DFT results

Formula  Space group  System  Functional  Remark  Fermi contact term for ⁶⁹Ga [MHz]  Axial hyperfine coupling constant b of ⁶⁹Ga (with A∥ = a + 2b) [MHz]
wurtzite GaN  P63mc  As on N's site next to Zn on Ga's site, charge 0, spin 1/2, about Cs symmetry, nucleus: Ga with 3 N at 1.92 to 1.94 Å and 1 As at 2.28 Å, 2.28 Å from the atom with the most spin, mean of 2 alike  DD-PBE0 on HSE06 geometries  the isotropic part lacks core polarization  -38.6  3.95